Simulation summary

Compound	Space group	Case	Theory	Remark	²⁵Mg quadrupolar coupling constant CQ [MHz]	Integrated spin magnetization in the atom's Voronoi volume [electrons]
MgO	Fm-3m	C on O's site, charge +3, spin 1/2, about Cs symmetry, nucleus: Mg with 5 O at 1.88 to 2.32 Å and 1 C at 1.97 Å, 1.97 Å from the atom with the most spin	r²SCAN on HSE06 geometries	this charge is never the stable one	9.93	0.062